Calculated properties

The etch step (*NH)2(*O)SiF + H(g) → (*NH)(*O)SiHF + *NH• (H• breaking the Si-N back bond, from the Si side; NH in place of two of the site's O neighbours) on hydroxylated α-cristobalite SiO2(101) surface with a single-silanol density of 4.9 OH/nm² (1.63 nm² supercell) was studied in HSE06-D3(BJ)//r2SCAN+rVV10 (remark: not checked against measurements), where its binding energy of the reactant on the surface before reaction (negative if bound) equals -0.04 eV. Within rev-vdW-DF2//r2SCAN+rVV10, the reaction Si-H* + SiMe3(NMe2) → Si-NMe2* + SiHMe3 (ligand's swap with surface hydrogen) on Si(100)-(2×1)-H with singly H-terminated dimer atoms (1.18 nm² supercell) (remark: not checked against measurements) is found to have a pre-reaction adsorption energy, negative when bound of -0.45 eV, a reaction energy with both reactants and products at infinite separation of -0.07 eV, an energy of reaction from isolated reactants to adsorbed products, before any product desorbs of -0.35 eV and a product desorption energy of 0.28 eV.